Simulation summary

bare Ag(111) substrate, ordered monolayer of the carboxylic acid C7H6O2 (R-COOH → RCOO* + ½ H2, R = phenyl), coverage 3.97 molecules nm⁻², 2 per surface cell by BEEF-vdW on rev-vdW-DF2 geometries (remark: this kind of calculation missed its lab check; such changes were mostly too negative) → Φ_coated − Φ_uncoated -0.35 eV
unmodified RuO2 (110) surface, ordered monolayer of the sulfonic acid C6H6O3S (R-SO3H → RSO3* + H*, R = phenyl, H* on a surface anion), coverage 2.55 molecules nm⁻², 1 per surface cell by BEEF-vdW on rev-vdW-DF2 geometries (remark: this kind of calculation missed its lab check; r2SCAN+rVV10's magnetism here may be an artefact; such changes were mostly too negative; without spin, though the layer may be magnetic) → Φ_coated − Φ_uncoated -0.52 eV
bare Rh(111), ordered monolayer of the phosphonic acid C4H11O3P (R-PO(OH)2 → RPO3* + H2, R = butyl), 4.02 molecules per nm², 1 per cell by rev-vdW-DF2 (remark: this kind of calculation missed its lab check; such changes were mostly too negative) → Φ_coated − Φ_uncoated -1.06 eV
uncoated wurtzite-phase ZnO (10-10), ordered monolayer of the sulfonic acid C18H38O3S (R-SO3H → RSO3* + H*, R = octadecyl, H* on a surface anion), coverage 2.39 molecules nm⁻², 2 per surface cell by rev-vdW-DF2 (remark: this kind of calculation missed its lab check; such changes were mostly too negative) → ΔΦ (vacuum level shift, no band bending) -0.25 eV
bare monoclinic ZrO2(001), ordered monolayer of the phosphonic acid C10H6F17O3P (R-PO(OH)2 → RPO3H* + H*, R = 1H,1H,2H,2H-perfluorodecyl, H* on a surface anion), 1.86 molecules per nm², 1 per cell by rev-vdW-DF2 (remark: this kind of calculation missed its lab check; such changes were mostly too negative; the surface may rebuild to a lower form; protons moved, so the layer isn't quite the equation's product; includes a rearrangement of the surface; the reference surface relaxed to a lower form) → ΔΦ (vacuum level shift, no band bending) -0.59 eV
unmodified GaN (10-10) surface, ordered monolayer of the phosphonic acid C2H7O3P (R-PO(OH)2 → RPO3H* + H*, R = ethyl, H* on a surface anion), coverage 2.43 molecules nm⁻², 2 per surface cell by r2SCAN+rVV10 on rev-vdW-DF2 geometries (remark: this kind of calculation missed its lab check; such changes were mostly too negative; protons moved, so the layer isn't quite the equation's product) → ΔΦ (vacuum level shift, no band bending) 0.57 eV
diamond(111) with each outermost C atom bearing one H, ordered monolayer of the alkene C6H12 (C-H* + R-CH=CH2 → C-CH2CH2R*, R = butyl), coverage 4.56 molecules nm⁻², 1 per surface cell by BEEF-vdW on rev-vdW-DF2 geometries (remark: this kind of calculation missed its lab check; such changes were mostly too negative) → ΔΦ (vacuum level shift, no band bending) -0.41 eV
bare Pt(111) substrate, ordered monolayer of the sulfonic acid C8H18O3S (R-SO3H → RSO3* + ½ H2, R = octyl), coverage 3.75 molecules nm⁻², 1 per surface cell by r2SCAN+rVV10 on rev-vdW-DF2 geometries (remark: this kind of calculation missed its lab check; such changes were mostly too negative) → Φ_coated − Φ_uncoated -0.18 eV